DFT results

| Crystal | Case | Method | Remark | Shortest Al(adsorbate)-O(surface) bond length [Å] | Shortest O(adsorbate)-Si(surface) bond length [Å] | Largest change in Al-O bond length on adsorption [Å] | Largest change in C-O bond length on adsorption [Å] | Largest change in C-H bond length on adsorption [Å] |
|---|---|---|---|---|---|---|---|---|
| AlMe2(OiPr) adsorbed on dried amorphous SiO2, with strained, exposed Si and 1.4 free OH per nm² | coverage 0.69 per nm², intact | r2SCAN+rVV10 | one small patch, and a learned potential made the glass; the surface is metastable, as it has a lower form; at best metastable, as a reacted form is lower in r2SCAN+rVV10 | 1.93 | 1.76 | 0.183 | 0.082 | -0.014 |